DFT-r2SCAN run on ruthenium aluminide (RuAl) in Pm3̄m, no. 221, Mn substituting for Al at the (110) antiphase boundary, fault vector 1/2[11̄1], slid laterally off the ideal configuration finished: nearest-neighbor distance of Mn on the site nearest the fault plane = 2.547 Å, distance between Mn and its closest neighboring atom, far from the fault = 2.571 Å, ΔV_rel at a site remote from the fault plane = -0.2 Å3
DFT-PBEsol run on tantalum metal (Ta) in Im3̄m, no. 229, Mn solute substituting for Ta at the edge dislocation with Burgers vector 1/2⟨111⟩, 1/2⟨111⟩(110) slip system, dislocation line along ⟨112⟩, one defect every 8.0 Å along the dislocation finished: distance between Mn and its closest neighboring atom at the core = 2.4 Å, q_Löwdin(Mn) at the dislocation core = 0.34 e, distance of the lowest-energy site from the dislocation core centre = 1.3 Å, excess Voronoi volume of its most stable site in the clean dislocation core = -3.2 %
DFT-PBEsol run on Cu in Fm-3m, Mn on Cu's site at the 1/2⟨110⟩ edge dislocation, Burgers vector 1/2⟨110⟩, line along ⟨112⟩, glide plane (111), one defect per 8.7 Å of line finished: distance between Mn and its closest neighboring atom at the core = 2.47 Å, q_Löwdin(Mn) at the dislocation core = 0.25 e, Hirshfeld μ(Mn), core site = 3.51 Bohr magnetons, distance of the lowest-energy site from the dislocation core centre = 4.3 Å, excess Voronoi volume of its most stable site in the clean dislocation core = 5.9 %
DFT-PBEsol run on titanium (Ti) in P6₃/mmc, no. 194, Mn substituting for Ti at an ⟨a⟩-type edge dislocation on the prismatic plane, b = 1/3⟨11-20⟩, line direction [0001], slip plane (11̄00), one defect per 9.2 Å of dislocation line finished: distance between Mn and its closest neighboring atom at the core = 2.3 Å, q_Löwdin(Mn) at the dislocation core = 0.05 e, distance of the lowest-energy site from the dislocation core centre = 1.5 Å, excess Voronoi volume of its most stable site in the clean dislocation core = -4.4 %
DFT-PBEsol run on niobium metal (Nb) in Im3̄m, no. 229, Mn solute substituting for Nb at the screw dislocation with Burgers vector 1/2⟨111⟩, slip vector 1/2⟨111⟩, line sense along ⟨111⟩, one defect per 8.5 Å of dislocation length finished: distance between Mn and its closest neighboring atom at the core = 2.63 Å, q_Löwdin(Mn) at the dislocation core = 0.33 e, distance of the lowest-energy site from the dislocation core centre = 8.9 Å, excess Voronoi volume of its most stable site in the clean dislocation core = -0.6 %
RPBE run on Fe in Im-3m, Mn on Fe's site at the 1/2⟨111⟩ screw dislocation, Burgers vector 1/2⟨111⟩, line along ⟨111⟩, one defect per 7.4 Å of line finished: distance between Mn and its closest neighboring atom in the bulk = 2.49 Å, q_Löwdin(Mn), bulk = 0.31 e
RPBE run on cobalt (Co) in P6₃/mmc, no. 194, Mn substituting for Co at an ⟨a⟩-type edge dislocation on the prismatic plane, b = 1/3⟨11-20⟩, line direction [0001], slip plane (11̄00), one defect per 8.2 Å of dislocation line finished: distance between Mn and its closest neighboring atom in the bulk = 2.51 Å, q_Löwdin(Mn), bulk = 0.37 e